Simulation summary

crystal & symmetry & case & theory & atomic volume [Å3/atom] \\
\hline
Ba3HfTi2O9 & P4/mmm & at 15 GPa & PET-MAD-S 1.6 (machine-learned potential) & 12 \\
tantalum tungsten molybdenum nitride Ta$_4$WMo$_3$N$_8$ & C2/m, no. 12 & under biaxial strain of +0.75% in the (010) plane & PBEsol & 10 \\